Computed values

## PdNiGe (P4/nmm, no. 129), molybdenum incorporated on the palladium sublattice (Mo$_{Pd}$), 12.5% Mo-doped
r²SCAN results
lattice constant a: 3.604 Å
lattice constant c: 6.242 Å
mean distance from the doped site to its 13 nearest neighbours: 2.844 Å
change in volume per atom: 0.145 %

## Ba$_4$SbTe$_2$Br (I4/mmm, no. 139), (100) surface plane, slab thickness = 10.3 Å
PBEsol results
electron affinity: 2.63 eV

## Fr$_2$GeAs$_2$ (Ibam, no. 72)
PET-MAD-S 1.6 (machine-learned potential) results
remark: without LO-TO splitting
top optical phonon: 261 cm⁻¹

## Mg$_3$Au$_{12}$In (P4/mmm, no. 123), neutral vacancy on the magnesium sublattice (V$_{Mg}$) (site 2 of 2), supercell of 32 atoms
r²SCAN results
density of states within about 0.4 eV of the Fermi level: 0.297 states/eV per atom